The reaction O-H* + Si2Cl6 → O-Si(SiCl3)Cl2* + HCl on amorphous SiO2 surface bearing 4.1 OH groups per nm² (1.45 nm² surface unit cell, gas-phase pressure of 10 Pa) was studied in transition-state theory on rev-vdW-DF2//r²SCAN+rVV10 (remark: not checked against measurements; one patch of a glass that a learned potential made; the slab has a lower form), where its Arrhenius activation energy of desorption of the gaseous product (250 °C) equals 0.29 eV and its log10 of the rate constant of desorption of the gaseous product in s⁻¹ (250 °C) equals 12.3.
Within transition-state theory on optB88-vdW//r²SCAN+rVV10, the reaction O-H* + MoOF4 → O-MoOF3* + HF on O-covered TiN(111) (1 ML O in the sites the next N layer would occupy), 1/3 of the O carrying H (0.93 nm² surface unit cell, gas-phase pressure of 10 Pa) (remark: not checked against measurements; with estimated vibrations) is found to have a Arrhenius activation energy of desorption of the gaseous product (250 °C) of 0.55 eV and a log10 of the rate constant of desorption of the gaseous product in s⁻¹ (250 °C) of 10.8.
The reaction Si-H* + HfCl4 → Si-Cl* + HfHCl3 on Si(100)-(2×1):H with one H per dimer atom (1.18 nm² surface unit cell, gas-phase pressure of 10 Pa) was studied in transition-state theory on HSE06-D3(BJ)//r²SCAN+rVV10 (remark: not checked against measurements), where its Arrhenius activation energy of desorption of the gaseous product (250 °C) equals 0.76 eV and its log10 of the rate constant of desorption of the gaseous product in s⁻¹ (250 °C) equals 10.2.
Within transition-state theory on ωB97M-V//r²SCAN+rVV10, the reaction OH* + EtOH → OEt* + H2O (EtOH = ethanol) on amorphous HfO2 surface bearing 6.7 OH groups per nm² (1.19 nm² surface unit cell, gas-phase pressure of 10 Pa) (remark: not checked against measurements; one patch of a glass that a learned potential made) is found to have a Arrhenius activation energy of desorption of the gaseous product (250 °C) of 0.87 eV and a log10 of the rate constant of desorption of the gaseous product in s⁻¹ (250 °C) of 8.0.
Within transition-state theory on rev-vdW-DF2//r²SCAN+rVV10, the reaction N-H* + SiMe3(NMe2) → N-SiMe3* + HNMe2 (SiMe3(NMe2) = (dimethylamino)trimethylsilane) on NH2/NH3-terminated AlN(0001), with NH2 on 3/4 and NH3 on 1/4 of the topmost Al atoms (1.00 nm² surface unit cell, gas-phase pressure of 10 Pa) (remark: not checked against measurements; the polar slab has an unscreened field) is found to have a Arrhenius activation energy of desorption of the gaseous product (250 °C) of 0.32 eV and a log10 of the rate constant of desorption of the gaseous product in s⁻¹ (250 °C) of 12.6.
The reaction O-H* + MoCl5 → O-MoCl4* + HCl at a full inhibitor layer of bis(dimethylamino)dimethylsilane (bound by SiMe2(NMe2)2 + H* → SiC4H12N* + C2H7N; 1.4 per nm²) on model native oxide of Cu: Cu2O(100), bridging OH coverage 5.6 per nm² (1.43 nm² surface unit cell, gas-phase pressure of 10 Pa) was studied in transition-state theory on r²SCAN+rVV10 (remark: not checked against measurements; with estimated vibrations), where its Arrhenius activation energy of desorption of the gaseous product (400 °C) equals 0.41 eV, its log10 of the prefactor of desorption of the gaseous product in s⁻¹ (400 °C) equals 15.5 and its log10 of the rate constant of desorption of the gaseous product in s⁻¹ (400 °C) equals 12.4.
The reaction C6H6O3P* + H* → C6H6 + HO3P* at a full inhibitor layer of phenylphosphonic acid (bound by PhPO3H2 + OH* → PC6H6O3* + H2O; 3.6 per nm²) on amorphous Al2O3 surface bearing 7.2 OH groups per nm² (in-plane cell area 1.11 nm²) was studied in transition-state theory on optB88-vdW//r²SCAN+rVV10 (remark: r2SCAN+rVV10 missed its lab check on layers' densities and losses; one patch of a glass that a learned potential made; the slab has a lower form), where its Arrhenius activation energy of desorption of the gaseous product (250 °C) equals 0.56 eV and its log10 of the rate constant of desorption of the gaseous product in s⁻¹ (250 °C) equals 9.6.
Within transition-state theory on HSE06-D3(BJ)//r²SCAN+rVV10, the reaction C3H7Cl2Si* + H2O → C3H8Cl2OSi + H* at a full inhibitor layer of trichloro(propyl)silane (bound by Si(nPr)Cl3 + H* → SiC3H7Cl2* + HCl; 2.6 per nm²) on amorphous Si3N4 with 4.3 NH2 and 4.3 NH per nm² (1.16 nm² cell, gas at 10 Pa) (remark: r2SCAN+rVV10 missed its lab check on layers' densities and losses; its edge-sharing tetrahedra may be unusually reactive; one patch of a glass that a learned potential made; the slab has a lower form) is found to have a Arrhenius activation energy of desorption of the gaseous product (250 °C) of 0.75 eV and a log10 of the rate constant of desorption of the gaseous product in s⁻¹ (250 °C) of 10.7.
The reaction O-H* + MoCl5 → O-MoCl4* + HCl on OH-terminated a-WO3 (4.1 OH/nm²) as a model for tungsten native oxide (1.46 nm² surface unit cell, gas-phase pressure of 10 Pa) was studied in transition-state theory on r²SCAN+rVV10 (remark: not checked against measurements; one patch of a glass that a learned potential made), where its Arrhenius activation energy of desorption of the gaseous product (250 °C) equals 0.31 eV, its log10 of the prefactor of desorption of the gaseous product in s⁻¹ (250 °C) equals 14.9 and its log10 of the rate constant of desorption of the gaseous product in s⁻¹ (250 °C) equals 11.9.
Within transition-state theory on rev-vdW-DF2//r²SCAN+rVV10, the reaction O-H* + HfCpCl3 → O-Hf(C5H5)Cl2* + HCl (HfCpCl3 = trichloro(cyclopentadienyl)hafnium) on a-MoO3 surface (4.1 OH nm⁻²) representing the native oxide of molybdenum (1.46 nm² surface unit cell, gas-phase pressure of 10 Pa) (remark: not checked against measurements; one patch of a glass that a learned potential made) is found to have a Arrhenius activation energy of desorption of the gaseous product (250 °C) of 0.47 eV and a log10 of the rate constant of desorption of the gaseous product in s⁻¹ (250 °C) of 11.5.
The reaction [C6H13S]* + Ru(tmm)(CO)3 → [C6H13S]Ru(tmm)(CO)2* + CO (Ru(tmm)(CO)3 = tricarbonyl(trimethylenemethane)ruthenium) at a full inhibitor layer of hexanethiol (bound by HexSH → C6H13S* + ½ H2; 5.7 per nm²) on bare Ru(0001) (1.57 nm² cell, gas at 10 Pa) was studied in transition-state theory on r²SCAN+rVV10 (remark: not checked against measurements; a spectator ligand has slipped on or left its metal; with estimated vibrations), where its Arrhenius activation energy of desorption of the gaseous product (250 °C) equals 1.55 eV, its log10 of the prefactor of desorption of the gaseous product in s⁻¹ (250 °C) equals 14.6 and its log10 of the rate constant of desorption of the gaseous product in s⁻¹ (250 °C) equals -0.3.
Within transition-state theory on rev-vdW-DF2//r²SCAN+rVV10, the reaction [C4H9S]* + MoCl5 → Cl* + [C4H9S]MoCl4 at a full inhibitor layer of butanethiol (bound by BuSH + OH* → C4H9S* + H2O; 5.7 per nm²), less one molecule per cell, on native cobalt oxide, modelled as wurtzite CoO(0001) with 5.7 bridging OH/nm² (1.40 nm² surface unit cell, gas-phase pressure of 10 Pa) (remark: not checked against measurements; in the adsorbed product the ligand only bridges to the surface; its electronic state is in doubt; other bonds change too; this method nearly closes the oxide's gap; with estimated vibrations) is found to have a Arrhenius activation energy of desorption of the gaseous product (400 °C) of 0.92 eV and a log10 of the rate constant of desorption of the gaseous product in s⁻¹ (400 °C) of 12.4.
The reaction [O]* + Mo(CO)6 → [O]Mo(CO)5* + CO at a full inhibitor layer of CF3COOH (bound by CF3COOH → C2OF3* + O* + ½ H2; 3.9 per nm²), less one molecule per cell, on bare Mo(110) surface (1.54 nm² surface unit cell, gas-phase pressure of 10 Pa) was studied in transition-state theory on r²SCAN+rVV10 (remark: not checked against measurements; with estimated vibrations), where its Arrhenius activation energy of desorption of the gaseous product (250 °C) equals 0.75 eV, its log10 of the prefactor of desorption of the gaseous product in s⁻¹ (250 °C) equals 19.0 and its log10 of the rate constant of desorption of the gaseous product in s⁻¹ (250 °C) equals 11.8.
Within transition-state theory on optB88-vdW//r²SCAN+rVV10, the reaction [C6H5N]H* + Ru(EtCp)2 → [C6H5N]Ru(EtCp)* + EtCpH (Ru(EtCp)2 = bis(ethylcyclopentadienyl)ruthenium) at a full inhibitor layer of aniline (bound by aniline + OH* → C6H6N* + H2O; 2.7 per nm²) on amorphous TiO2 with 4.1 OH per nm² (1.46 nm² cell, gas at 10 Pa) (remark: not checked against measurements; one patch of a glass that a learned potential made; the separated products may be too high; with estimated vibrations) is found to have a Arrhenius activation energy of desorption of the gaseous product (250 °C) of 0.85 eV and a log10 of the rate constant of desorption of the gaseous product in s⁻¹ (250 °C) of 10.1.
Within transition-state theory on HSE06-D3(BJ)//r²SCAN+rVV10, the reaction O-H* + MoCl5 → O-MoCl4* + HCl on 4H-SiC(0001) slab with every top-layer silicon atom terminated by one OH group (0.98 nm² surface unit cell, gas-phase pressure of 10 Pa) (remark: not checked against measurements; on the hexagonally stacked one of this polytype's two terraces) is found to have a Arrhenius activation energy of desorption of the gaseous product (250 °C) of 0.25 eV and a log10 of the rate constant of desorption of the gaseous product in s⁻¹ (250 °C) of 11.9.
The reaction O-H* + HfCl4 → O-HfCl3* + HCl at a full inhibitor layer of acetylacetone (enol) (bound by Hacac + OH* → C5H7O2* + H2O; 3.1 per nm²), less one molecule per cell, on amorphous Ta2O5 surface bearing 4.7 OH groups per nm² (1.27 nm² surface unit cell, gas-phase pressure of 10 Pa) was studied in transition-state theory on ωB97M-V//r²SCAN+rVV10 (remark: not checked against measurements; one patch of a glass that a learned potential made; the slab has a lower form; with estimated vibrations), where its Arrhenius activation energy of desorption of the gaseous product (250 °C) equals 0.29 eV and its log10 of the rate constant of desorption of the gaseous product in s⁻¹ (250 °C) equals 12.7.